Simulation summary

With rev-vdW-DF2, we obtain for the band of the Mo-O stretch of O bonded to Mo and Zr (one mode per cell) at the reacting site after the step O-H* + MoO2Cl2 → O-MoO2Cl* + HCl on hydroxylated m-ZrO2(001) with 7.5 bridging OH/nm² (supercell cross-section 1.1 nm²) (remark: not checked against measurements; the product may have lower forms) an infrared intensity per cell for polarization perpendicular to the surface of 14 km/mol. Calculations on the band of the bend of SiH bonded to two Ge and Si (the higher in wavenumber of 2 such; one mode per cell) at the reacting site before the step Cl* + H* → HCl(g) (at neighbouring atoms of two dimers in one row (Si-Cl and Si-H)) on otherwise clean Si0.25Ge0.75(001)-2×1 (2.5 nm² cell) with DFT-PBEsol (remark: not checked against measurements; rough, from few k-points) yield an infrared band strength per cell, summed over the two in-plane axes of 760 km/mol. Calculations on the band of the Ga-O stretch of OH bonded to Ga (one mode per cell) at the reacting site after the step O-H* + SiMe3(NMe2) → O-SiMe3* + HNMe2 on amorphous InGaZnO4 with a surface OH density of 6.9 nm⁻² (supercell cross-section 1.2 nm²) with rev-vdW-DF2 (remark: not checked against measurements; one small patch, and a learned potential made the glass; the product may have lower forms) yield an infrared intensity per cell for polarization perpendicular to the surface of 7.2 km/mol. Calculations on the band of the O-H stretch of weakly hydrogen-bonded OH bonded to Si (the lower in wavenumber of 2 such; one mode per cell) at the reacting site before the step O-H* + Ir(MeCp)(chd) → O-Ir(chd)* + MeCpH (chd = 1,3-cyclohexadiene) on α-cristobalite SiO2(101) surface with 4.9 single silanol groups per nm² (supercell cross-section 1.6 nm²) with DFT-PBEsol (remark: not checked against measurements; rough, from few k-points) yield an infrared band strength per cell, summed over the two in-plane axes of 520 km/mol. With rev-vdW-DF2, we obtain for the band of the bend of NH bonded to two Si (the lower in wavenumber of 2 such; one mode per cell) at the reacting site after the step N-H* + N-Hf(NH2)3* → (N)2Hf(NH2)2* + NH3 (earlier: HfCl4 binds at N-H and loses Cl as HCl, then NH3 replaces the grafted group's Cl with NH2, releasing HCl (three times)) on β-Si3N4(0001) with 6.0 NH2 and 6.0 NH per nm² (1.5 nm² cell) (remark: not checked against measurements; the product may have lower forms; less sure, as it couples to atoms that were held) an infrared intensity per cell for polarization perpendicular to the surface of 3.8 km/mol. Calculations on the band of the rock of SiH2 bonded to two Si (mixed with the motion of the slab's own bonds; torsion of SiH2 bonded to Si; the lower in wavenumber of 2 such; one mode per cell) at the reacting site after the step Si2H6(g) → Si2H5* + H* (at the two atoms of one dimer (bare Si and bare Si)) on clean Si0.75Ge0.25(001)-(2×1) surface (supercell cross-section 2.4 nm²) with DFT-PBEsol (remark: not checked against measurements; the product may have lower forms; less sure, as it couples to atoms that were held) yield an infrared intensity per cell for polarization perpendicular to the surface of 0.1 km/mol. With rev-vdW-DF2, we obtain for the band of the symmetric Mo-Si stretch of SiH bonded to three Mo (one mode per cell) at the reacting site after the step SiH4 → SiH3* + H* on uncovered (110) face of molybdenum (supercell cross-section 1.1 nm²) (remark: not checked against measurements; the product may have lower forms) an infrared intensity per cell for polarization perpendicular to the surface of 2.2 km/mol. Calculations on the band of the rock of SiH2 bonded to Cl and Si (mixed with the motion of the slab's own bonds; one mode per cell) at the reacting site after the step SiH3Cl(g) → SiH2Cl* + H* (at the two atoms of one dimer (bare Si and bare Si)) on silicon (001) (clean, 2x1 reconstruction) (supercell cross-section 2.4 nm²) with rev-vdW-DF2 (remark: not checked against measurements; the product may have lower forms) yield an infrared intensity per cell for polarization perpendicular to the surface of 2.4 km/mol. With DFT-PBEsol, we obtain for the band of the symmetric C-H stretch of CH3 bonded to Si (3 modes per cell) at the reacting site after the step SiMe3Cl → SiMe3* + Cl* on bare TiN(100) surface (supercell cross-section 1.2 nm²) (remark: not checked against measurements; the product may have lower forms) an infrared intensity per cell for polarization perpendicular to the surface of 0.7 km/mol. With r²SCAN+rVV10, we obtain for the band of the antisymmetric deformation of CH3 bonded to N (2 modes per cell) at the reacting site after the step NMe2* → NMe* + CH3* (earlier: NMe2 is adsorbed alone) on uncovered (0001) face of ruthenium (supercell cross-section 1.0 nm²) (remark: not checked against measurements; the product may have lower forms) an infrared intensity per cell for polarization perpendicular to the surface of 0.0 km/mol. With rev-vdW-DF2, we obtain for the band of the Hf-Cl stretch of Cl bonded to Hf (one mode per cell) at the reacting site after the step O-H* + (O)2HfCl2* → (O)3HfCl* + HCl (earlier: HfCl4 binds at O-H and loses Cl as HCl, then the grafted group loses Cl as HCl to another O-H; one surface proton had also moved) on hydroxylated monoclinic HfO2(001), with 7.6 bridging OH per nm² (1.1 nm² cell) (remark: not checked against measurements; the product may have lower forms) an infrared intensity per cell for polarization perpendicular to the surface of 23 km/mol. With rev-vdW-DF2, we obtain for the band of the antisymmetric C-H stretch of CH3 bonded to C (the 3rd highest in wavenumber of 3 such; one mode per cell) at the reacting site after the step ZnEt2 → ZnEt* + Et* on bare Rh(111) (1.0 nm² cell) (remark: not checked against measurements; the product may have lower forms) an infrared intensity per cell for polarization perpendicular to the surface of 0.0 km/mol. Calculations on the band of the symmetric Ir-O stretch of OH bonded to two Ir (one mode per cell) at the reacting site after the step H2O → OH* + H* (H2O dissociates at a bond to H) on uncovered (111) face of iridium (supercell cross-section 1.0 nm²) with rev-vdW-DF2 (remark: not checked against measurements; the product may have lower forms) yield an infrared intensity per cell for polarization perpendicular to the surface of 4.5 km/mol. Calculations on the band of the O-H stretch of OH bonded to three Mg (9 modes per cell) at the reacting site before the step O-H* + Hf(NMe2)4 → O-Hf(NMe2)3* + HNMe2 on MgO(111) with a bridging OH density of 13.1 nm⁻² (supercell cross-section 0.9 nm²) with r²SCAN+rVV10 (remark: not checked against measurements) yield an infrared intensity per cell for polarization perpendicular to the surface of 20 km/mol. Calculations on the band of the C-H stretch of CH bonded to two C and three W (one mode per cell) at the reacting site after the step RuCp2 → Ru(C5H5)* + C5H5* on uncovered (110) face of tungsten (supercell cross-section 1.1 nm²) with rev-vdW-DF2 (remark: not checked against measurements; the product may have lower forms) yield an infrared intensity per cell for polarization perpendicular to the surface of 0.3 km/mol. With rev-vdW-DF2, we obtain for the band of the rock of CH3 bonded to N (the highest in wavenumber of 3 such; one mode per cell) at the reacting site after the step SiMe3(NMe2) → SiMe3* + NMe2* on bare Ag(111) (1.2 nm² cell) (remark: not checked against measurements; the product may have lower forms) an infrared intensity per cell for polarization perpendicular to the surface of 0.5 km/mol.